{"compound": "Nb2IrS6", "space_group": "C2/m", "method": "r2SCAN+rVV10", "mean Bader charge (Ir) [e]": 0.42, "mean Bader charge (Nb) [e]": 1.93, "mean Bader charge (S) [e]": -0.71}
{"compound": "Sc₂MnPd₉", "space_group": "P4/mmm, no. 123", "method": "r²SCAN", "mean Bader charge (Sc) [e]": 1.66, "mean Bader charge (Mn) [e]": 0.96, "mean Bader charge (Pd) [e]": -0.48}
{"compound": "BaAl₂Te₄", "space_group": "P4/nbm, no. 125", "method": "r2SCAN+rVV10", "mean Bader charge (Ba) [e]": 1.45, "mean Bader charge (Al) [e]": 2.00, "mean Bader charge (Te) [e]": -1.36}
{"compound": "skutterudite Co₂Ge₃S₃", "method": "r²SCAN", "mean Bader charge (Co) [e]": 0.18, "mean Bader charge (Ge) [e]": 0.62, "mean Bader charge (S) [e]": -0.74}
{"compound": "SrIrTeO₆", "space_group": "P312, no. 149", "method": "r²SCAN", "mean Bader charge (Sr) [e]": 1.72, "mean Bader charge (Ir) [e]": 1.82, "mean Bader charge (Te) [e]": 3.29, "mean Bader charge (O) [e]": -1.14}
{"compound": "Li₄SnIrO₆", "space_group": "C2, no. 5", "method": "r²SCAN", "mean Bader charge (Li) [e]": 0.91, "mean Bader charge (Sn) [e]": 2.48, "mean Bader charge (Ir) [e]": 1.66, "mean Bader charge (O) [e]": -1.30}
{"compound": "C₁₄H₂₈Co₃N₆O₂₀P₄", "space_group": "P-1, no. 2", "method": "r2SCAN+rVV10", "mean Bader charge (N) [e]": -1.29, "mean Bader charge (H) [e]": 0.35, "mean Bader charge (Co) [e]": 1.43, "mean Bader charge (C) [e]": 0.51, "mean Bader charge (P) [e]": 3.65, "mean Bader charge (O) [e]": -1.41}
{"compound": "Ba3Sc2(PO4)4", "space_group": "P21/c", "method": "r²SCAN", "mean Bader charge (Ba) [e]": 1.69, "mean Bader charge (Sc) [e]": 2.21, "mean Bader charge (P) [e]": 3.87, "mean Bader charge (O) [e]": -1.56}
{"compound": "AgGaAl₄S₈", "space_group": "P-42m, no. 111", "method": "r²SCAN", "mean Bader charge (Ag) [e]": 0.45, "mean Bader charge (Ga) [e]": 1.32, "mean Bader charge (Al) [e]": 2.34, "mean Bader charge (S) [e]": -1.39}
{"compound": "TbCoSi", "space_group": "P4/nmm, no. 129", "method": "r²SCAN", "mean Bader charge (Tb) [e]": 1.41, "mean Bader charge (Co) [e]": -0.58, "mean Bader charge (Si) [e]": -0.83}
{"compound": "LaAuSb", "space_group": "P6₃/mmc, no. 194", "method": "r2SCAN+rVV10", "mean Bader charge (La) [e]": 1.60, "mean Bader charge (Au) [e]": -0.93, "mean Bader charge (Sb) [e]": -0.67}
{"compound": "Ti₄CAs₂", "space_group": "Pbam, no. 55", "method": "r²SCAN", "mean Bader charge (Ti) [e]": 1.39, "mean Bader charge (C) [e]": -2.24, "mean Bader charge (As) [e]": -1.65}